{"formula": "Ge3Cl8", "sg": "P21/c", "case": "-1.6% uniaxial strain along [010]", "xc": "HSE06@PBE", "computed energy band gap [eV]": 2.50}
{"formula": "ZrCl3", "sg": "P63/mcm", "case": "biaxial ε_∥ = +2%, (11-20) plane", "xc": "PBE+D3(BJ)", "computed energy band gap [eV]": 0.00}
{"formula": "YSc2InN4", "sg": "Pmm2", "xc": "DFT (r2SCAN)", "computed energy band gap [eV]": 1.17}
{"formula": "SiGe5N8", "sg": "Pm", "case": "uniaxial strain ε = +1.5% along [001]", "xc": "DFT-PBEsol", "computed energy band gap [eV]": 2.42}
{"formula": "SnGeSTe", "sg": "Cm", "case": "uniaxial strain ε = -1% along [010]", "xc": "PBE0@PBE", "computed energy band gap [eV]": 1.24}
{"formula": "ScBiAl2O6", "sg": "R3", "case": "on the lattice of ScBiFe2O6", "xc": "DFT-PBE", "computed energy band gap [eV]": 3.29}
{"formula": "Pb2OFCl", "sg": "Cmme", "xc": "r2SCAN0", "computed energy band gap [eV]": 4.64}
{"formula": "La4Pt3O10", "sg": "I4/mmm", "xc": "DFT (r2SCAN)", "computed energy band gap [eV]": 0.00}
{"formula": "zincblende CdS", "case": "uniaxial strain ε = -1% along [001]", "measured": "unstrained CdS (sphalerite, F-43m): band gap = 2.42 eV (298 K)", "xc": "DFT (r2SCAN)", "computed energy band gap [eV]": 1.49}
{"formula": "BaPbSn2O6", "sg": "P4/mmm", "xc": "DFT-PBEsol", "computed energy band gap [eV]": 1.13}
{"formula": "BiI3", "sg": "P-31m", "measured": "BiI3 (trigonal layered, R-3): band gap = 1.73 eV (bulk)", "xc": "GLLB-SC", "computed energy band gap [eV]": 3.56}
{"formula": "CdMgSTe", "sg": "R3m", "xc": "TPSS", "computed energy band gap [eV]": 0.96}
{"formula": "Sn2AlBiO6", "sg": "Fm-3m", "case": "P = 6 GPa", "xc": "revPBE", "remark": "doubtful: the gap is so narrow that the bands may be crossed or inverted", "computed energy band gap [eV]": 0.06}
{"formula": "CoAg2Al", "sg": "R-3m", "xc": "DFT-PBE", "computed energy band gap [eV]": 0.00}
{"formula": "HfZrGe2O8", "sg": "P422", "xc": "HSE06@PBE", "computed energy band gap [eV]": 5.80}
{"formula": "In2AlP2Sb", "sg": "Imm2", "case": "uniaxial strain ε = +1% along [001]", "xc": "PBE0@PBE", "computed energy band gap [eV]": 1.55}